* rhodium (Fm-3m, cubic), Bi on Rh's site at the coherent twin boundary on (111): r2SCAN (remark: this method missed its lab check) change in the fault energy per 1% of sites (estimated for a dilute random solution) -3.1 mJ/m²
* iridium (Fm-3m, cubic), Be on Ir's site at the intrinsic stacking fault on (111): r2SCAN (remark: this method missed its lab check) change in the fault energy per 1% of sites (estimated for a dilute random solution) -23.0 mJ/m²
* ruthenium (Fm-3m, cubic), Cd on Ru's site at the intrinsic stacking fault on (111): r2SCAN (VASP) (remark: this method missed its lab check; the reference site may not be converged) change in the fault energy per 1% of sites (estimated for a dilute random solution) 31.1 mJ/m²
* Pt (Fm-3m), Cu on Pt's site at the intrinsic stacking fault on (111): r2SCAN (remark: this method missed its lab check) change in the fault energy per 1% of sites (estimated for a dilute random solution) -2.7 mJ/m²
* copper (Fm-3m, cubic), Pt on Cu's site at the coherent twin boundary on (111): r2SCAN (remark: this method missed its lab check) change in the fault energy per 1% of sites (estimated for a dilute random solution) 0.2 mJ/m²